Computed values

At the MACE-MPA-0 (machine-learned potential) level, Mg6AgAl (I4/mmm) shows a K0 of 42 GPa. According to DFT (PBEsol), rubidium magnesium iodide (Rb2MgI4) (I4/mmm, no. 139) has a K0 of 14 GPa. At the SevenNet-l3i5 (machine-learned potential) level, gadolinium dysprosium vanadium oxide (GdDyV2O8) (I-4m2, no. 119) shows a K0 of 124 GPa. According to DFT (PBEsol), the Sc-Pd-Ag-Ga compound ScPd2AgGa2 (P-3m1, no. 164) has a K0 of 127 GPa. According to DFT (PBEsol), SnSi3C2Ge2 (Fmm2) has a K0 of 100 GPa. At the MACE-MPA-0 (machine-learned potential) level, CdAl4As4Se (R3m) shows a K0 of 72 GPa. According to PET-OMat-S (machine-learned potential), the Sr-Pd-Ga compound SrPdGa4 (Cmcm, no. 63) has a K0 of 54 GPa. At the DFT (PBEsol) level, the Mg-Mn-Ga compound Mg6MnGa2 (P-62m, no. 189) (remark: not the ground state) shows a K0 of 46 GPa. At the PET-MAD-S 1.6 (machine-learned potential) level, the Y-Ga compound Y3Ga (Cmmm, no. 65) shows a K0 of 48 GPa. According to DFT (PBEsol), the V-Co-Rh compound V6CoRh (Pm-3, no. 200) has a K0 of 233 GPa. At the DFT (PBEsol) level, ScCu2AlGa2 (Cccm) shows a K0 of 109 GPa. At the SevenNet-l3i5 (machine-learned potential) level, zirconium indium nitride (Zr4In2N) (I41/amd, no. 141) shows a K0 of 114 GPa. At the MACE-MPA-0 (machine-learned potential) level, rock-salt InAs (Fm-3m) shows a K0 of 63 GPa. When InAs (Fm-3m) is measured, the bulk modulus is 40.6 GPa (rock-salt, high-pressure phase, extrapolated to zero pressure, EDXD). At the MACE-MPA-0 (machine-learned potential) level, the Ba-In-Ga compound BaIn2Ga2 (I4/mmm, no. 139) shows a K0 of 36 GPa. According to PET-OMAD-S (machine-learned potential), Y8GaSe4S3 (R-3m) has a K0 of 85 GPa. According to DFT (PBEsol), LiMnPt2Sn2 (P-4m2) has a K0 of 102 GPa.